When Y7Cu3 (space group P63mc) is calculated with r²SCAN, the average Bader volume per Y atom is 23.5 Å³ and the average Bader volume per Cu atom is 33.7 Å³.

We ran r²SCAN on cubic intermetallic MgRuRhSn (space group F-43m) and found that its average Bader volume per Mg atom is 5.0 Å³, its average Bader volume per Ru atom is 20.2 Å³, its average Bader volume per Rh atom is 20.1 Å³ and its average Bader volume per Sn atom is 16.4 Å³.

When AgAu15In4 (space group P4/mmm) is calculated with r²SCAN, the average Bader volume per Ag atom is 15.4 Å³, the average Bader volume per Au atom is 19.1 Å³ and the average Bader volume per In atom is 15.4 Å³.

We ran r2SCAN+U on monoclinic yttrium chromium titanium oxide (YCrTiO6) (space group Cc) and found that its average Bader volume per Y atom is 12.8 Å³, its average Bader volume per Cr atom is 6.2 Å³, its average Bader volume per Ti atom is 6.8 Å³ and its average Bader volume per O atom is 13.3 Å³.

When orthorhombic intermetallic Mg14CrBi (space group Amm2) is calculated with r²SCAN, the average Bader volume per Mg atom is 15.6 Å³, the average Bader volume per Cr atom is 49.2 Å³ and the average Bader volume per Bi atom is 47.9 Å³.

When monoclinic CsGaHP3O10 (space group C2) is calculated with r²SCAN, the average Bader volume per Cs atom is 37.5 Å³, the average Bader volume per Ga atom is 6.7 Å³, the average Bader volume per H atom is 1.1 Å³, the average Bader volume per P atom is 2.9 Å³ and the average Bader volume per O atom is 16.5 Å³.

When orthorhombic intermetallic V2Fe2Co (space group Cmcm) is calculated with r²SCAN, the average Bader volume per V atom is 10.2 Å³, the average Bader volume per Fe atom is 13.1 Å³ and the average Bader volume per Co atom is 13.6 Å³.

When monoclinic SrLaNiTaO6 (space group Cm) is calculated with r2SCAN+U, the average Bader volume per Sr atom is 15.8 Å³, the average Bader volume per La atom is 17.9 Å³, the average Bader volume per Ni atom is 8.5 Å³, the average Bader volume per Ta atom is 8.8 Å³ and the average Bader volume per O atom is 12.5 Å³.

We ran r2SCAN+rVV10 on monoclinic sodium lithium lead selenide (NaLiPbSe2) (space group C2/m) and found that its average Bader volume per Na atom is 10.2 Å³, its average Bader volume per Li atom is 3.5 Å³, its average Bader volume per Pb atom is 30.1 Å³ and its average Bader volume per Se atom is 41.1 Å³.

When triclinic intermetallic Au5GaSn4 (space group P1) is calculated with r²SCAN, the average Bader volume per Au atom is 23.2 Å³, the average Bader volume per Ga atom is 14.1 Å³ and the average Bader volume per Sn atom is 20.8 Å³.

When ZnTe (space group Pmmn) is calculated with r2SCAN+rVV10, the average Bader volume per Zn atom is 17.1 Å³ and the average Bader volume per Te atom is 42.7 Å³.

When triplite (Mn2(PO4)F) is calculated with r2SCAN+U, the average Bader volume per Mn atom is 10.6 Å³, the average Bader volume per P atom is 2.7 Å³, the average Bader volume per O atom is 14.6 Å³ and the average Bader volume per F atom is 13.7 Å³.